Task: estimate the DFT-PBEsol result for RbAu3Ga2 (Pnma) (r2SCAN structure, axes b < c < a).
Answer: average Fermi velocity 5.36 ×10⁵ m/s

Task: estimate the harmonic transition-state theory on rev-vdW-DF2 result for the reaction CH2C(CH2)OH* → CH2C(CH)OH* + H* on Ni(111) (remark: this method missed its lab check on barriers).
Answer: base-10 logarithm of the forward reaction rate constant in s⁻¹ at 200 °C 8.7, base-10 logarithm of the forward reaction rate constant in s⁻¹ at 300 °C 9.5, base-10 logarithm of the forward reaction rate constant in s⁻¹ at 400 °C 10.0 and log10 of the reverse rate coefficient in s⁻¹ per surface site at 300 °C, for unit coverages of the reacting species 8.0

Q: What does optB88-vdW//r2SCAN+rVV10 give for the reaction [C6H5N]H* + TiCl4 → [C6H5N]TiCl3* + HCl at a full inhibitor layer of aniline (bound by aniline → C6H6N* + ½ H2; 4.5 per nm²), less one molecule per cell, on pristine TiN(100) (1.78 nm² supercell) (remark: not checked against measurements)?
A: The reaction energy from the separated reactants to the separated products is -1.04 eV.

Q: What does r2SCAN+rVV10 give for monoclinic (P21/c) ZrO2 with Gd on 12.5% of the cation sites, Ti on 6.25% of the cation sites and compensating vacancies on 3.12% of the O sites (stress-free, one quasi-random Zr26Gd4Ti2O62 cell) (remark: not checked against measurements)?
A: The short lattice constant of the pseudocubic cell is 5.171 Å, the length of the middle pseudocubic axis is 5.256 Å and the longest edge of the pseudocubic cell is 5.281 Å.

Task: estimate the ωB97M-V/SMD//B3LYP-D4 with 12 explicit outer waters plus a DLPNO-CCSD(T) correction found without them result for the uptake of one C3H4O4 molecule by [Sn(OH)4(H2O)2](aq) to produce [Sn(C3H2O4)(OH)2(H2O)2](aq) with loss of 2 H2O (ligand, in any protonation state: malonate) (remark: not checked against measurements, and ωB97M-V/SMD's mean absolute error on binding constants is 1.8 log units).
Answer: logarithmic equilibrium constant log K at 25 °C 6.8

Q: What does ωB97X-D3(BJ) give for gaseous AlH(OtBu)⁻ (singlet, anion of: (tert-butoxo)hydridoaluminium)?
A: The aluminum–hydrogen distance (centre to ligand) is 1.728 Å, the d(Al–O) is 1.790 Å and the H–Al–O angle is 99 °.

Q: What does DFT-PBEsol give for the band of the symmetric N-H stretch of hydrogen-bonded NH2 bonded to Si (one mode per cell) at the reacting site after the step N-H* + HfCp(NMe2)3 → N-Hf(C5H5)(NMe2)2* + HNMe2 on β-Si3N4(0001) functionalized with NH2 at 6.0/nm² and NH at 6.0/nm² (cell area 1.5 nm²) (remark: the product may have lower forms)?
A: The bond length averaged over the stretching bonds is 1.029 Å.

Q: What does ωB97M-V//r2SCAN+rVV10 give for the etch step *HfF + HF(g) → *HfF-F + H (on 1 O) (HF splitting its H-F bond; once the site has reacted with 1 HF) on clean m-HfO2(-111) (1.31 nm² surface cell) (remark: not checked against measurements; a higher saddle may lie on the way; the saddle covers only a later part of the step; the saddle covers only part of the step)?
A: The activation barrier in the reverse direction is 0.07 eV.

Task: estimate the PBE0-D3(BJ)//ωB97X-D3(BJ) result for the gas-phase dissociative ionization e⁻ + Ga(OMe) → Ga + OCH3⁺ (rearranged) + 2 e⁻ (remark: not checked against measurements).
Answer: thermodynamic threshold (T = 0 K) 11.26 eV

Task: estimate the ωB97M-V/SMD//B3LYP-D4 result for the first transition state in the aqueous cleavage of the Si-Si bond of Si(SiH3)2(OH)-SiH3 (a cluster model of silicon) by HF (2 further explicit waters, etchant at 1 mol/L, associative path; at this point: Si-F forms and 2 H transfers).
Answer: Si-Si Wiberg bond order (bond to the leaving group) 0.93, IAO charge on the central Si atom 0.69 e, IAO atomic charge on the departing Si atom 0.34 e and WBI of the forming Si–F bond 0.27

Task: estimate the optB88-vdW//rev-vdW-DF2 result for CHCHCHCO(a) → CCHCHCO(a) + H(a) on the Ru(0001) facet (remark: the same calculation in rev-vdW-DF2 missed its lab check).
Answer: forward activation barrier from the adsorbed reactant 0.29 eV

Q: What does r2SCAN+rVV10 on rev-vdW-DF2 geometries give for an ordered monolayer of the alkene C13H27N (Si-H* + R-CH=CH2 → Si-CH2CH2R*, R = 11-aminoundecyl) on Si(100)-(2×1), with one H on each dimer atom (3.38 molecules per nm², 2 per cell) (remark: not checked against measurements)?
A: The monolayer formation energy per molecule from the uncoated substrate and the vapor (negative values favorable) is -2.55 eV.

Q: What does rev-vdW-DF2//r2SCAN+rVV10 give for MoO2Cl2 adsorbed on a full inhibitor layer of bis(dimethylamino)dimethylsilane (bound by SiMe2(NMe2)2 → SiC4H12N* + C2H6N*; 1.3 per nm²), less one molecule per cell, on bare W(110) surface (1.48 nm² supercell) (remark: not checked against measurements)?
A: The ΔE_ads for the molecularly adsorbed state (negative = stable) is -4.00 eV.

Task: estimate the DD-PBE0 result for interstitial O in amorphous In2O3 (at a site where it rests at charge 0 as a peroxide ion, with O bonded to In at 2.13 Å, In at 2.32 Å, and O bonded to In at 2.18 Å, In at 2.20 Å, In at 2.47 Å) (remark: a learned potential made the glass; not checked against measurements, and a related check on crystals missed; a single hole may be bound too weakly; one site in one model).
Answer: (−/0) CTL below the CBM 1.37 eV, (2−/−) CTL below the CBM 1.12 eV, (−/0) CTL above the VBM 1.18 eV and (2−/−) CTL above the VBM 1.43 eV

Q: What does ωB97M(2)//PBE0-D3(BJ) give for the gas-phase reaction Al(tBu)3 → Al(tBu)2 + tBu (remark: not checked against measurements)?
A: The DH_298 (bond dissociation enthalpy) is 284.1 kJ/mol.

Task: estimate the DFT-HSE06 result for Si on In's site in zinc-blende InP (F-43m) (charge +1).
Answer: distance between Si and its 4 nearest P neighbours 2.31 Å and Si–P bond-stretching force constant (4 nearest P neighbours) 6.0 eV/Å²

Task: estimate the r2SCAN + T-matrix and Boltzmann transport result for P on Mg's site in MgO (Fm-3m) (charge +1, no free-carrier scattering, 1e20 defects/cm³) (remark: this method missed its lab check on dopants that give free carriers; the defect's scattering is probably a little low).
Answer: phonon thermal conductivity at 300 K with mean free paths limited to 20 nm by boundary scattering 15.6 W/(m K), phonon thermal conductivity at 300 K with mean free paths limited to 100 nm by boundary scattering 23.7 W/(m K) and phonon thermal conductivity at 300 K with mean free paths limited to 1000 nm by boundary scattering 31.8 W/(m K)

Task: estimate the r2SCAN on r2SCAN+rVV10 geometries result for a surface Mo atom (bonded to 10 Mo, and to Cl and Sn of the adsorbate; 0.1 Å above the adsorbate-free surface's top heavy atom; one of 3 alike) beside reacted SnCl4 (split into Sn (on Mo) and 4 × Cl (on Mo)) on pristine Mo(110) (adsorption density 0.89 nm⁻²) (remark: other products may be lower).
Answer: atoms-in-molecules (AIM) charge on Mo in the ground state 0.18 e, Mo Bader charge (core-hole state, incl. hole charge) -0.27 e and CLS_max − CLS_min for Mo 3d5/2 over like atoms (initial state) 0.08 eV

Task: estimate the r2SCAN with spin–orbit coupling result for orthorhombic LuPt (#62) (crystal structure from r²SCAN, cell edges b, c, a in order of increasing length).
Answer: average Fermi velocity 5.03 ×10⁵ m/s

Task: estimate the DFT-r2SCAN result for (111) cleavage with Nb replacing Cu atoms at the fracture plane in cubic Cu (#225) (4.52 Nb atoms/nm² (1 per 4 primitive surface cells), charge-neutral supercell, cleaved between atomic layers 2.06 Å apart) (remark: not checked against measurements).
Answer: energy per unit cross-sectional area to cleave into two relaxed surfaces 3.04 J m-2

Task: estimate the HSE06 (partly with r2SCAN force constants) + T-matrix and Boltzmann transport result for interstitial Cu in BN (F-43m) (charge +1, no free-carrier scattering) (remark: the same calculation in r2SCAN missed its lab check on dopants that give free carriers; the defect's scattering is probably a little low; may not be converged in the phonon mesh; rough, as it's largely extrapolated to long waves; from a small supercell, whose images affect the defect strongly).
Answer: κ_lat(300 K) at a defect concentration of 1×10²¹ cm⁻³ 51.5 W/(m K)

Q: What does B2GP-PLYP-D3(BJ)//ωB97X-D3(BJ) give for the gas-phase reaction e + MgS → Mg⁺ + S + 2e (remark: not checked against measurements)?
A: The thermodynamic threshold (T = 0 K) is 9.62 eV.

Task: estimate the HSE06 ΔSCF on r2SCAN geometries result for a Ga atom (neighbours O at 1.85, 1.85 and 1.92 Å; H at 1.54 Å; nearest metal Ga at 2.97 Å; 1.54 Å from the defect) at interstitial H (charge -1; as H on metal; nearest metals Ga at 1.5 Å, Ga at 2.7 Å, Ga at 2.9 Å, Ga at 3.1 Å and Ga at 3.4 Å) in Ga2O3 (amorphous) (remark: not checked against measurements; a learned potential made the glass; usually not the lowest form at this charge; without the cell's charged background, about 0.2 eV higher per unit of positive charge).
Answer: Ga 2p core-level shift (CLS) from the mean Ga binding energy in the pristine film -0.42 eV

Task: estimate the DFT-r2SCAN result for an O atom (bonded to 4 Zn; 3.73 Å from the defect) at interstitial H (charge +1; as a hydroxyl; nearest metals Zn at 2.2 Å, Zn at 2.4 Å, Zn at 2.5 Å, In at 2.6 Å and In at 2.7 Å) in amorphous In-Zn oxide (In:Zn = 1:1) (remark: not checked against measurements; a learned potential made the glass; includes a lasting rearrangement of the glass; without the cell's charged background, about 0.2 eV higher per unit of positive charge; with the core hole its sign may differ).
Answer: initial-state ΔBE(O 1s) vs. the O mean in the defect-free film 0.23 eV and O 1s binding energy shift without final-state effects, relative to the same atom in the absence of the defect 0.22 eV